| formula | symmetry | functional | calculated energy band gap [eV] |
|---|---|---|---|
| CsKGa2S4 | I422 | HSE06 | 4.0 |
| SnF4 | I-43m | GLLB-SC | 6.3 |